a free-standing (100) film of 8 cation layers cut from polar orthorhombic (Pca21) HfO2 (polar axis c, in-plane lattice relaxed, with areas as cut, bare) was studied in r2SCAN+rVV10 (remark: not checked against measurements), where its spacing between cation layers 1 and 2 (counted from the surface, mean of both faces) equals 2.579 Å, its spacing between cation layers 2 and 3 (counted from the surface, mean of both faces) equals 2.669 Å, its spacing between cation layers 3 and 4 (counted from the surface, mean of both faces) equals 2.592 Å and its spacing between cation layers 4 and 5 (counted from the surface, mean of both faces) equals 2.646 Å.